We ran DFT-PBE on a S_Br center in rhombohedral LiNaClBr (R3m) (-1.5% biaxial strain in the (0001) plane, 1/7 doping) and found that its a-axis lattice constant is 3.893 Å, its lattice parameter c is 19.79 Å, its ⟨d_NN⟩ (dopant site, 6-fold coordination) is 2.734 Å and its change in cell volume per atom is 0.205 %.

We ran DFT-PBEsol on Ga substituting for Ge (site 1 of 2) in GeSi2N4 (Pm) (1 in 4) and found that its a-axis lattice constant is 7.778 Å, its unit-cell parameter b is 2.968 Å, its lattice parameter c is 7.783 Å, its ⟨d_NN⟩ (dopant site, 4-fold coordination) is 1.868 Å and its change in cell volume per atom is 0.873 %.

When cubic NbCoPb (F-43m) is calculated with DFT-PBEsol, the a-axis lattice constant is 5.976 Å, the mass density is 11.18 g/cm3, the mean nearest-neighbour distance is 2.588 Å and the minimum nearest-neighbour distance is 2.588 Å.

We ran DFT-PBEsol on trigonal MgMnTe2 (P3m1) and found that its a-axis lattice constant is 4.508 Å and its lattice parameter c is 21.87 Å.